Simulation summary

Compound & Space group & Theory & Result \\
\hline
Pt2RhS6 & No. 12 & r2SCAN+rVV10 & principal EFG component Vzz at the Rh site 5.62 ×10²¹ V/m²; electric field gradient asymmetry η at the rhodium nucleus 0.57 \\
NpSe2Br2 & No. 12 & r2SCAN+rVV10 & principal EFG component Vzz at the Br site -9.86 ×10²¹ V/m²; electric field gradient asymmetry η at the bromine nucleus 0.78; magnitude of the Br quadrupole coupling constant 73.6 MHz; max. NQR freq. (Br) 40.3 MHz \\
YZn9In2 & No. 166 & r2SCAN & principal EFG component Vzz at the Y site 2.51 ×10²¹ V/m²; electric field gradient asymmetry η at the yttrium nucleus 0.00; principal EFG component Vzz at the In site -5.39 ×10²¹ V/m²; electric field gradient asymmetry η at the indium nucleus 0.00; magnitude of the In quadrupole coupling constant 101 MHz; max. NQR freq. (In) 16.8 MHz \\
NaBiCu2F8 & No. 97 & r2SCAN+U & principal EFG component Vzz at the F site 8.35 ×10²¹ V/m²; electric field gradient asymmetry η at the fluorine nucleus 0.53 \\
CaYCu4 & Imm2 & r2SCAN & principal EFG component Vzz at the Ca site -0.73 ×10²¹ V/m²; electric field gradient asymmetry η at the calcium nucleus 0.21; magnitude of the Ca quadrupole coupling constant 0.717 MHz; max. NQR freq. (Ca) 0.153 MHz; principal EFG component Vzz at the Y site -1.75 ×10²¹ V/m²; electric field gradient asymmetry η at the yttrium nucleus 0.87 \\
Sr2Cu3AgSn4 & No. 115 & r2SCAN & principal EFG component Vzz at the Sr site 2.00 ×10²¹ V/m²; electric field gradient asymmetry η at the strontium nucleus 0.01; magnitude of the Sr quadrupole coupling constant 14.8 MHz; max. NQR freq. (Sr) 2.46 MHz; principal EFG component Vzz at the Ag site -0.65 ×10²¹ V/m²; electric field gradient asymmetry η at the silver nucleus 0.00 \\
La3GaAl3 & No. 12 & r2SCAN & principal EFG component Vzz at the Ga site -2.60 ×10²¹ V/m²; electric field gradient asymmetry η at the gallium nucleus 0.92; magnitude of the Ga quadrupole coupling constant 10.7 MHz; max. NQR freq. (Ga) 6.09 MHz \\
Sc4Ni2Ir & No. 166 & r2SCAN & principal EFG component Vzz at the Ni site -1.24 ×10²¹ V/m²; electric field gradient asymmetry η at the nickel nucleus 0.00; magnitude of the Ni quadrupole coupling constant 4.85 MHz; max. NQR freq. (Ni) 2.43 MHz \\
ordered PtIn0.5Ga0.5 & No. 11 & r2SCAN & principal EFG component Vzz at the In site -8.61 ×10²¹ V/m²; electric field gradient asymmetry η at the indium nucleus 0.97; magnitude of the In quadrupole coupling constant 161 MHz; max. NQR freq. (In) 24.6 MHz; principal EFG component Vzz at the Ga site -5.01 ×10²¹ V/m²; electric field gradient asymmetry η at the gallium nucleus 0.18 \\
Na2CdPuSe4 & No. 10 & r2SCAN+rVV10 & principal EFG component Vzz at the Cd site 2.76 ×10²¹ V/m²; electric field gradient asymmetry η at the cadmium nucleus 0.48 \\
Rb3IO5 & No. 63 & r2SCAN & principal EFG component Vzz at the I site -4.42 ×10²¹ V/m²; electric field gradient asymmetry η at the iodine nucleus 0.62; magnitude of the I quadrupole coupling constant 73.6 MHz; max. NQR freq. (I) 20.7 MHz \\
BaTa8O14 & Pbam & r2SCAN & principal EFG component Vzz at the Ba site -5.36 ×10²¹ V/m²; electric field gradient asymmetry η at the barium nucleus 0.36; magnitude of the Ba quadrupole coupling constant 30.6 MHz; max. NQR freq. (Ba) 15.6 MHz \\
Sr3Cr2MoO9 & No. 164 & r2SCAN+U & principal EFG component Vzz at the Cr site -0.008 ×10²¹ V/m²; electric field gradient asymmetry η at the chromium nucleus 0.00; magnitude of the Cr quadrupole coupling constant 0.029 MHz; max. NQR freq. (Cr) 0.015 MHz; principal EFG component Vzz at the Mo site 0.014 ×10²¹ V/m²; electric field gradient asymmetry η at the molybdenum nucleus 0.00 \\
La2H2I3Cl & No. 156 & r2SCAN+rVV10 & principal EFG component Vzz at the Cl site -0.57 ×10²¹ V/m²; electric field gradient asymmetry η at the chlorine nucleus 0.00; magnitude of the Cl quadrupole coupling constant 1.14 MHz; max. NQR freq. (Cl) 0.568 MHz \\
CrGeTe4 & No. 74 & r2SCAN+rVV10 & principal EFG component Vzz at the Cr site 0.81 ×10²¹ V/m²; electric field gradient asymmetry η at the chromium nucleus 0.70; magnitude of the Cr quadrupole coupling constant 2.94 MHz; max. NQR freq. (Cr) 1.59 MHz; principal EFG component Vzz at the Ge site 1.95 ×10²¹ V/m²; electric field gradient asymmetry η at the germanium nucleus 0.76 \\
CaCu4As2 & No. 136 & r2SCAN & principal EFG component Vzz at the Ca site -1.20 ×10²¹ V/m²; electric field gradient asymmetry η at the calcium nucleus 0.19; magnitude of the Ca quadrupole coupling constant 1.18 MHz; max. NQR freq. (Ca) 0.252 MHz; principal EFG component Vzz at the Cu site 1.05 ×10²¹ V/m²; electric field gradient asymmetry η at the copper nucleus 0.10 \\